Calculated properties

| compound | space group | functional | result |
|---|---|---|---|
| FH7Mg4 | Cm, no. 8 | HSE06 | theoretical direct band gap 5.94 eV; density 1.08 g cm⁻³ |
| Cs5LaTe8 | I-4 | HSE06 | theoretical direct band gap 1.60 eV |
| AcBr4F2La | P-6m2, no. 187 | HSE06 | theoretical direct band gap 5.04 eV |
| AsClCu | P-3m1, no. 164 | HSE06 | theoretical direct band gap 0.93 eV |